Simulation summary

TM run on PuSb in Fm-3m, #225 finished: heat of formation = -0.81 eV/atom; vs experiment: formation enthalpy -150 kJ/mol (298 K)
WC run on Fe3Co3Pt2 in Pmm2 (remark: doubtful: it includes the strain energy of another functional's geometry) finished: heat of formation = -0.05 eV/atom
PET-OMAD-S (machine-learned potential) run on YAg2Pb2 in I4/mmm, #139 finished: heat of formation = -0.08 eV/atom
r²SCAN run on Ag2Sb2MnSe6 in C2/m, #12 finished: heat of formation = -0.33 eV/atom
PET-OMat-S (machine-learned potential) run on TaCo2Ga in P4/mmm finished: heat of formation = -0.20 eV/atom
r2SCAN+D3(BJ)-ATM run on CO2 in Pbcn, #60 finished: heat of formation = -1.40 eV/atom
r²SCAN run on ordered AlAs0.875Sb0.125 in I-42m, #121 finished: heat of formation = -0.57 eV/atom
rVV10 run on PbH3BCl5NSi in P21/m, #11 finished: heat of formation = -0.63 eV/atom
r²SCAN run on Pb4CdTe5 in I4/mmm, #139 finished: heat of formation = -0.48 eV/atom
GGA-PBEsol run on ordered Zn0.375Hg0.625Se0.5Te0.5 in Cm, #8, Cm-type order, 58% pairs of dissimilar atoms finished: heat of formation = -0.27 eV/atom
r²SCAN run on YScO4 in Cm, #8 finished: heat of formation = -3.21 eV/atom
r2SCAN-L run on Mn3Fe3Ga2 in Pmmm, #47 (remark: doubtful: it includes the strain energy of another functional's geometry) finished: heat of formation = -0.08 eV/atom
GGA-PBEsol run on Ce2S2Te in I4/mmm, #139 finished: heat of formation = -1.57 eV/atom
HSE run on NbIrPb in F-43m, #216 finished: heat of formation = -0.35 eV/atom
SevenNet-l3i5 (machine-learned potential) run on La2FeTe in R-3m, #166 finished: heat of formation = -0.51 eV/atom
HSE run on KCdInCl6 in P312, #149 (remark: doubtful: it includes the strain energy of another functional's geometry) finished: heat of formation = -1.44 eV/atom